First-principles data

When the calcium bismuth fluoride CaBi$_2$F$_8$ in I4/mmm is calculated with r2SCAN meta-GGA, the E$_{form}$ is -2.99 eV atom⁻¹.